First-principles data

bixbyite indium(III) oxide, defect pair of a germanium atom occupying an indium lattice site and a zinc atom occupying an indium lattice site (Ge_{In}–Zn_{In}), charge +1, spin 1/2, on the In site with 6 O at a mean 2.18 Å and the In site with 6 O at a mean 2.19 Å, about C1 symmetry, nucleus: In with 6 O at 2.14 to 2.26 Å, 4.71 Å from the atom with the most spin | DD-PBE0 on HSE06 geometries (remark: a lower, rearranged state exists; the isotropic part lacks core polarization) | isotropic ¹¹⁵In hyperfine coupling a -99.5 MHz | axial ¹¹⁵In hyperfine coupling b (A∥ = a + 2b) 3.12 MHz